Computed values

[r2SCAN meta-GGA] Ac2SH4 (space group R-3m): enthalpy of formation = -1.20 eV atom⁻¹
[r2SCAN-L] indium antimony telluride (space group I4/mmm): enthalpy of formation = -0.29 eV atom⁻¹